DFT results

| crystal | symmetry | system | theory | remark | result |
|---|---|---|---|---|---|
| clean Ge(001)-2x1, P top layer | - | reaction 2 P (top layer) → P2(g) + a dimer vacancy (desorption of a group V dimer) at the two atoms of one dimer (bare P and bare P), lateral cell area of 2.56 nm² | r2SCAN+rVV10 | for the first to leave a perfect terrace | ΔE_ZPE of the reaction, with the products at infinite separation -0.06 eV |
| amorphous InGaZnO4 | - | mean spectrum of 8 random O atoms, defect-free, quenched sample 2, 1 eV broadening, energy scale calibrated to ZnO's measured peak | r2SCAN with half a core hole | such values missed their lab check; a learned potential made the glass | O K-edge XANES onset energy at σ = 0.25 Mb 531.71 eV; O K-edge absorption centroid position in the 528–548 eV window 538.58 eV; O K-edge XAS peak position (1st of 2 peaks) 533.6 eV; energy position of oxygen K-edge XANES peak 2 of 2 537.4 eV |
| α-quartz SiO2 | P3221 | B on Si's site next to P on Si's site, charge 0 | r2SCAN meta-GGA | - | Bader charge on a single Si atom at 3.2 Å from the defect centre 3.23 e; Bader charge on a single Si atom at 3.5 Å from the defect centre 3.24 e; Bader charge on a single Si atom at 3.6 Å from the defect centre 3.23 e; Si Bader charge (mean of 2 atoms, 3.9 Å from defect centre) 3.23 e; Bader charge on a single Si atom at 4.7 Å from the defect centre 3.23 e; Bader charge on a single O atom at 4.8 Å from the defect centre -1.61 e |
| two-atom system of uncharged Mn and In in free space | - | lowest electronic state found, head-on collision, vs. center-of-mass energy | scalar-relativistic MP2 | not checked against measurements | minimum approach distance at an energy of 1 eV 2.269 angstrom; minimum approach distance at an energy of 3 eV 2.015 angstrom; minimum approach distance at an energy of 10 eV 1.691 angstrom; minimum approach distance at an energy of 100 eV 1.099 angstrom; minimum approach distance at an energy of 300 eV 0.839 angstrom; minimum approach distance at an energy of 1000 eV 0.610 angstrom |
| bare Ru(0001) surface | - | reaction C6H13S* → C6H13* + S* at a full inhibitor layer of hexanethiol (bound by HexSH → C6H13S* + ½ H2; 5.7 per nm²), slab cell with a surface area of 1.57 nm² | rev-vdW-DF2//r2SCAN+rVV10 | r2SCAN+rVV10 missed its lab check on layers' densities and losses | kinetic barrier 0.67 eV |
| three-pulse thermal ALD process for NiSi2 with Ni(CH2CHCH2)2 first, SiH4 second and H2 third on Si-terminated NiSi2(111) | - | doses: 10 Pa for 2 s then 100 Pa for 10 s then 100 Pa for 10 s, with 5 s purges | a mean-field microkinetic model on optB88-vdW//rev-vdW-DF2 (worse than guessing on published processes) | this model missed its lab check; growth from the precursor alone may be false; the model has no sink for the precursor's carbon, so any that stays limits growth; saturation is unsure, as dense layers rebuild the surface; unlimited, CVD-like growth from an endless supply of gas, off the film's composition, with solid C favoured | net Ni growth per cycle at 400 °C 420 atoms/nm²; net Si growth per cycle at 400 °C 8.4 atoms/nm² |
| *Al(C2H5)2 + *TaCl5 → *Al(C2H5)2Cl + *TaCl4 on Al-terminated Al3Ta(110) | - | - | harmonic transition-state theory on rev-vdW-DF2 | this method missed its lab check on barriers; the program warned about an electronic state | log10 of the site-normalized backward rate constant in s⁻¹ at unit coverages, 300 °C -0.5 |
| cubic Y2O3 | Ia-3 | Ti on Y's site, on the 8a site with 6 O neighbours at a mean 2.28 Å, with the pure elements as reservoirs | rev-vdW-DF2 with HSE06 band edges | not checked against measurements | formation energy with the Fermi level at midgap 1.39 eV; equilibrium charge state for a mid-gap Fermi level 1 e |